Calculations on MgHgS2 in R3m (on the lattice of MgCdS2) with r²SCAN yield a mean distance to the nearest neighbour of 2.473 Å and a mean distance from the Hg site to its 4 nearest neighbours of 2.545 Å. With rev-vdW-DF2, we obtain for AsSeBr in P3m1 (at the lattice parameters of AsSeCl) a mean distance to the nearest neighbour of 2.676 Å and a mean distance from the Br site to its 3 nearest neighbours of 2.833 Å. Calculations on ZnInAsTe in R3m (on the lattice of ZnInAsSe) with HSE06 yield a mean distance to the nearest neighbour of 2.470 Å and a mean distance from the Te site to its 4 nearest neighbours of 2.626 Å. With HSE06, we obtain for MgIn2S4 in P-42m (on the lattice of MgIn2Se4) a mean distance to the nearest neighbour of 2.526 Å and a mean distance from the S site to its 3 nearest neighbours of 2.529 Å.